DFT results

We ran HSE06 ΔSCF on r2SCAN geometries on C replacing O (C$_{\mathrm{O}}$) in monoclinic HfO$_{2}$ (space group P2$_{1}$/c) (charge -2, on the O site with 4 Hf at 2.14 to 2.25 Å, atom: O with 3 Hf at 1.99 to 2.17 Å, 2.6 Å from the defect) (remark: such values missed their lab check) and found that its O 1s XPS chemical shift vs. the equivalent site in the defect-free crystal is -0.80 eV and its O 1s XPS chemical shift vs. the mean of all oxygen sites in the defect-free crystal is -1.06 eV.

When a Ga atom (bonded to 4 O; 3.64 Å from the defect) at an O vacancy holding two H (charge 0; as two H on metals; the missing O was bonded to 4 Zn; nearest metals Zn at 1.9 Å, Zn at 2.0 Å, Zn at 2.1 Å, Zn at 2.1 Å and Zn at 3.7 Å) in amorphous In-Ga-Zn-O (In:Ga:Zn = 1:1:4) is calculated with DFT (r2SCAN) (remark: such values missed their lab check; a learned potential made the glass; includes a lasting rearrangement of the glass), the gallium-71 quadrupolar coupling C_Q is 22.0 MHz and the asymmetry parameter of the nuclear quadrupole interaction is 0.34.